First-principles data

* wurtzite GaN [No. 186], complex formed by a B substitutional on Ga and a F interstitial (B_Ga–F_i), trigonal C_3v center, charge q = -1: HSE06 at r²SCAN's lattice length of the defect's B-F bond 1.362 Å